compound & method & specific resistance γ$_R$ [fΩ m²] \\
\hline
Ru(10$\bar{1}$3) GB with C_i at site 1 and C_i at site 3 & LDA (CP2K, on a learned potential's structure, mesh ang: 28, transmission mesh ang: 130) & 0.618 \\